Computed values

Formula  Symmetry  Case  Method  Result
monoclinic Zr₃Pt₆Fe₂Co  C2/m, #12  -  GGA-PBEsol  DOS near EF (about ±0.4 eV) 0.614 states/eV per atom; spin polarization P close to the Fermi level -76.63 %; G_VRH 114.7 GPa; E_VRH 293.9 GPa; maximum site-projected spin moment 2.144 Bohr magnetons; νH 0.281
TaNbGaB  Cm  -  MS-PBEl  DOS near EF (about ±0.4 eV) 0.333 states/eV per atom
orthorhombic TaN (tantalum nitride)  Cmcm, #63  -  HSE  DOS near EF (about ±0.4 eV) 0.194 states/eV per atom
rhombohedral Ni₅AuSn₆  R3̄, #148  -  TM  DOS near EF (about ±0.4 eV) 0.467 states/eV per atom
hexagonal HfPdGa  P6̄m2, #187  -  HSE  DOS near EF (about ±0.4 eV) 0.553 states/eV per atom; highest Gamma-point phonon wavenumber of the calculated cell 239.5 cm⁻¹
tetragonal Cr₃WSb₈  P422, #89  -1.2% biaxial strain parallel to (110)  GGA-PBEsol  DOS near EF (about ±0.4 eV) 0.655 states/eV per atom; spin polarization P close to the Fermi level 20.20 %; maximum site-projected spin moment 2.765 Bohr magnetons; E(ε) − E(0) 3.779 meV/atom; average in-plane stress (tensile positive) -2.509 GPa
trigonal PtTiNb₂S₈  P3m1, #156  -1.2% biaxial strain parallel to (0001)  r2SCAN+D3(BJ)  DOS near EF (about ±0.4 eV) 0.342 states/eV per atom; E(ε) − E(0) 3.417 meV/atom; average in-plane stress (tensile positive) -2.472 GPa
triclinic Ba₂Y₂Zn₃Ag₅  P1, #1  -  DFT-LDA  DOS near EF (about ±0.4 eV) 0.694 states/eV per atom